Calculated properties

lutetium-doped TiO2 anatase (2 Lu in place of titanium and 1 vacant oxygen site in 8 formula units), lowest-energy config. found, stress σ = 0 by LDA (remark: the same calculation in r2SCAN+rVV10 missed its lab check; the anatase cell is probably only metastable; the anatase cell is partly reconstructed; these methods wrongly put other TiO2 phases below rutile) => total energy referenced to the rutile polymorph -59.3 meV per formula unit
anion dissociation (ZrF3Cl⁻ → ZrF3 + Cl⁻, gas phase) by ωB97M-V//ωB97X-D3(BJ) (remark: not checked against measurements) => ΔE_diss(0 K) 2.37 eV